First-principles data

ordered Sr$_{0.25}$Ca$_{0.75}$F$_2$ (Pm$\bar{3}$m)
functional: HSE06
remark: doubtful: it includes the strain energy of another functional's geometry
mixing enthalpy with respect to Fm$\bar{3}$m CaF$_2$ and Fm$\bar{3}$m SrF$_2$: 12.08 meV per atom

ordered Sr$_{0.75}$Ca$_{0.25}$F$_2$ (Pm$\bar{3}$m)
functional: HSE06
remark: doubtful: it includes the strain energy of another functional's geometry
mixing enthalpy with respect to Fm$\bar{3}$m CaF$_2$ and Fm$\bar{3}$m SrF$_2$: 10.65 meV per atom